Simulation summary

PBEsol (partly with r2SCAN force constants) + T-matrix and Boltzmann transport predicts that fluorine at an interstitial site in bixbyite diindium trioxide (charge state -1, free-carrier scattering neglected, defect concentration 1 × 10²⁰ cm⁻³) (remark: the same calculation in r2SCAN missed its lab check on dopants that give free carriers; the defect's scattering is probably a little low) has a lattice thermal conductivity κ_L at 300 K with the defect modeled as a massless force-constant perturbation of 12.1 W m-1 K-1.

r2SCAN + one-dimensional multiphonon theory with HSE06 coupling gives the vacancy–boron complex (V_Ga–B_Ga) in hexagonal gallium mononitride (μ_tot(q = -2) = 1 μB, μ_tot(q = -3) = 0 μB) (remark: other routes probably dominate; such values missed their lab check badly, and real capture can be far faster) a direct NMP electron capture cross section, 300 K, charge state -2 of 9.6e-24 cm².

B2GP-PLYP-D3(BJ)//ωB97X-D3(BJ) predicts that the gas-phase dissociation SnCl3(NHtBu) → SnCl2(NHtBu) + Cl (remark: not checked against measurements) has a bond dissociation energy at 0 K of 3.51 eV.

PBE0-D3(BJ) on r2SCAN+rVV10 geometries gives the reaction Si-CH3 + H2 → Si-H + CH4 of one molecule with one Si-CH3 bond in organosilicate glass (SiCOH) with CH3/Si = 1/3 (Si30C10O55H30 model) (at a typical Si–C linkage of 1.83 Å, target Si bonded to 3 O and 1 C, leaving C to 3 H and 1 Si, with Si–C–X angles of 109°, 111° and 113°) (remark: barely checked against measurements; the glass is a bond-switching model; other bonds change too; probably about 0.2 eV too low, to judge by coupled cluster on molecules) a transition-state energy relative to the gas-phase molecule and pristine glass of 2.94 eV and an activation energy relative to the molecule's lowest-energy state next to the bond of 3.04 eV.

HSE06 on r2SCAN geometries predicts that an In atom (bonded to 5 O; 2.03 Å from the defect) at an O vacancy (charge +2; the missing O was bonded to 3 In and 1 Zn; nearest metals In at 2.0 Å, In at 2.2 Å, In at 2.6 Å, Zn at 2.8 Å and Zn at 2.9 Å) in In-Zn-O in the amorphous phase (In:Zn at. ratio 1:3) (remark: such values missed their lab check, which had only other elements; a learned potential made the glass; includes a lasting rearrangement of the glass) has a ¹¹⁵In quadrupole coupling C_Q (eQV_zz/h) of -334 MHz.

CCSD(T)//ωB97X-D3(BJ) gives the gas-phase ion-pair formation e⁻ + GeCp(OH) → GeCp⁺ + OH⁻ + e⁻ (remark: not checked against measurements) a thermodynamic threshold energy at 0 K of 7.63 eV.

optB88-vdW on rev-vdW-DF2 geometries gives an ordered monolayer of the aminosilane C10H17NSi (O-H* + R-SiMe2(NMe2) → O-SiMe2R* + HNMe2, R = phenyl) on β-Si3N4(0001) surface with 6.0 OH/nm² and 6.0 NH/nm² (surface density 2 molecules per nm², 1 in each cell) (remark: this kind of calculation missed its lab check; such changes were mostly too negative) a coating-induced work function change Δφ from the vacuum level shift under flat-band conditions of -1.11 eV.

r2SCAN+rVV10 gives an antiparallel bilayer of WS2 on MoS2 in AbA BaB stacking (sites lettered from the bottom, anions in capitals, strained to a common lattice, in an applied vertical field D/ε0, positive upward, atoms held fixed, steps are vacuum above minus below, without the applied field's own drop) (remark: not checked against measurements) a potential step at an applied field of -2 V/nm of -2007.7 mV, a potential step at an applied field of -1 V/nm of -988.3 mV, a potential step at an applied field of -0.4 V/nm of -376.7 mV, a potential step at an applied field of 0 V/nm of 31.1 mV, a potential step at an applied field of 0.4 V/nm of 438.8 mV and a potential step at an applied field of 1 V/nm of 1050.8 mV.

PBEsol predicts that a lone Co adatom on the Mn-alloyed Cu(100) surface, with Mn in 25% of top-layer sites (remark: the added element's arrangement is assumed) has a distance to the closest Cu atom at the transition state for the easiest surface hop of 2.24 Å, an elevation above the unadsorbed surface's outermost atom at the activated state of the easiest hop of 1.55 Å, a q_Bader at the saddle point of the easiest hop of 0.03 e and an abs(m_s) of the adatom from Hirshfeld partitioning, saddle point of the lowest-barrier hop of 2.01 Bohr magnetons.

ωB97M-V/C-PCM//B3LYP-D4 predicts that acid hydrolysis of the Si–N bond in the silicon nitride cluster model Si(NHSiH3)2F-NHSiH3 by H3O⁺ in aqueous solution (3 extra explicit H2O, [etchant] = 1 M, associative pathway) (remark: this method missed its lab check; ωB97M-V's Si-N barriers are far below those from measured etch rates) has a maximum Gibbs energy rise from the reactants or any minimum to a later transition state at 25 °C of 46.6 kJ mol⁻¹ and a log10 of the pseudo-first-order Eyring rate constant per bond in s⁻¹ at 25 °C and 1 mol/L etchant of 4.6.

r2SCAN+rVV10 gives acetic acid adsorbed on a free monolayer of WS2 (molecularly adsorbed at 0.72 per nm²) a surface distortion energy of 0.00 eV, an E(adsorbate in adsorbed geometry) − E(relaxed free adsorbate) of 0.00 eV, an interaction energy (E_int) of the distorted fragments, adsorbate and surface of -0.31 eV and a nonlocal correlation contribution to the adsorption energy (dispersion) of -0.21 eV.

r2SCAN predicts that an O atom (bonded to 1 In and 2 Ga; 3.98 Å from the defect) at interstitial H (charge -1; as a hydroxyl; nearest metals Ga at 2.4 Å, In at 2.8 Å, In at 2.9 Å, In at 3.1 Å and Ga at 3.1 Å) in amorphous In-Ga-Zn oxide (In:Ga:Zn = 3:2:1) (remark: such values missed their lab check; a learned potential made the glass; metals trap two of the electrons, and in HSE06 such forms are almost never as stable as charge +1; includes a lasting rearrangement of the glass) has a C_Q(¹⁷O) of 6.18 MHz and a η_Q of 0.36.

r2SCAN+rVV10 gives (1,3-cyclohexadiene)(p-cymene)ruthenium adsorbed on clean (0001) facet of Ru (1.01 nm² supercell) (remark: crowded by its periodic images; the adsorbed molecule has a nearly broken bond) a min. d(Ru···Ru) between adsorbate and surface of 2.35 Å, a nearest-neighbor distance from the molecule's C to surface Ru of 2.17 Å, a maximum fractional increase in the molecule's Ru-C bond length upon adsorption of 107 % and a net QTAIM (Bader) charge of the adsorbed species of -0.64 e.

RPBE//rev-vdW-DF2 gives the reaction SiH2Cl2* → SiH2Cl* + Cl* on Co/Si-terminated CoSi(100) precovered with 8.5 Cl per nm² (surface cell area 1.17 nm²) (remark: not checked against measurements; the surface itself rearranges; it may split as it lands; the layer rearranges into a higher form than its reference, and a lower one may exist) a ΔE_r (each adsorbed species calculated separately) of 3.05 eV.

r2SCAN+rVV10 on rev-vdW-DF2 geometries gives an ordered monolayer of the alcohol C8H18O (R-OH → RO* + ½ H2, R = octyl) on bare W(110) (4.72 molecules per nm², 1 per cell) (remark: not checked against measurements) an energy change per molecule on reaction of the gas with the uncoated surface (negative if energy is released) of -2.21 eV and a bare-substrate work function of 5.02 eV.

PBEsol ΔSCF on HSE06 geometries gives a Hf atom (bonded to 7 O at 2.03 to 2.20 Å; 5.4 Å into the amorphous HfO2 from the interface) in a stack of HfO2 on (001) germanium (remark: atoms' shifts narrowly missed their lab check; one small model of the interface; the frozen core made Hf's shifts 21% too large in test molecules) a ΔE_B(Hf 4f) referenced to the average line position inside the a-HfO2 layer of -0.31 eV, an initial-state Hf 4f core-level shift with respect to the average line position inside the a-HfO2 of -0.34 eV and a final-state contribution to the Hf 4f core-level shift relative to the mean line inside the amorphous HfO2 of 0.03 eV.

ωB97M-V//r2SCAN+rVV10 predicts that the reaction Mg(CH3)* + Cl* → Mg vacancy + MgCl(CH3)(g) at a top Mg atom (originally bonded to 5 Cl) on MgCl2(10-14) surface (1.56 nm² surface cell) (remark: not checked against measurements) has a desorption energy of the volatile etch product of 2.77 eV.

PBE0-D3(BJ)//ωB97X-D3(BJ) gives the gas-phase dissociation Rh(CO)(NH3) → Rh(NH3) + CO (remark: not checked against measurements) a bond dissociation energy at 0 K of 2.77 eV.

harmonic transition-state theory on optB88-vdW//rev-vdW-DF2 gives cyclo[CCCHCHCH]* → CCHCHCHC* on the Al/Ir-terminated (110) surface of IrAl (remark: the same calculation in rev-vdW-DF2 missed its lab check on barriers; the barrier may be too low, as DFT didn't follow the whole path) a log10 k_f(200 °C) in s⁻¹ of 4.8, a log10 k_f(300 °C) in s⁻¹ of 6.2, a log10 k_f(400 °C) in s⁻¹ of 7.2 and a log10(k_−1/s⁻¹), reverse step, T = 300 °C of 3.9.

rev-vdW-DF2 gives MoOI adsorbed on Mo(111) (remark: this method missed its lab check on binding energies) an adsorption free energy in the harmonic approximation at 200 °C and 10 Pa of -5.88 eV, an adsorption free energy in the harmonic approximation at 300 °C and 10 Pa of -5.58 eV and an adsorption free energy in the harmonic approximation at 400 °C and 10 Pa of -5.29 eV.

r2SCAN-D4//ωB97X-D3(BJ) gives the SiOBr + Br⁻ channel of DEA to gaseous SiOBr2 (remark: not checked against measurements) a thermodynamic threshold energy at 0 K of 0.18 eV.

transition-state theory on CCSD(T)//PBE0-D3(BJ) predicts that the gas-phase reaction InMe2(OiPr) + NH3 → InMe(NH2)(OiPr) + CH4 (remark: not checked against measurements; the barrier from the reactants' complex may be much higher) has a base-10 logarithm of the per-molecule reaction rate in s⁻¹ at 200 °C and p(co-reactant) = 100 Pa of -8.3, a base-10 logarithm of the per-molecule reaction rate in s⁻¹ at 300 °C and p(co-reactant) = 100 Pa of -6.5 and a base-10 logarithm of the per-molecule reaction rate in s⁻¹ at 400 °C and p(co-reactant) = 100 Pa of -5.2.

LAK on r2SCAN geometries predicts that a Zn atom (bonded to 4 O at 1.92 to 2.10 Å) in In-Ga-Zn oxide (amorphous, 5:1:3 metal atomic ratio) (defect-free, melt-quenched sample 2) (remark: such values missed their lab check; a learned potential made the glass) has a ⁶⁷Zn quadrupole coupling C_Q (eQV_zz/h) of 25.1 MHz.

binary-encounter-Bethe (BEB) theory on Hartree-Fock orbitals with an ωB97M-V threshold gives gaseous Mo(CO)4(NMe3) (name: tetracarbonyl(trimethylamine)molybdenum) (remark: not checked against measurements; Hartree-Fock's electronic state may differ from DFT's) a total electron impact ionisation cross-section at 8 eV of 0.337 Å², a total electron impact ionisation cross-section at 10 eV of 1.55 Å², a total electron impact ionisation cross-section at 12 eV of 2.67 Å², a total electron impact ionisation cross-section at 15 eV of 4.21 Å², a total electron impact ionisation cross-section at 20 eV of 8.44 Å² and a total electron impact ionisation cross-section at 30 eV of 16.5 Å².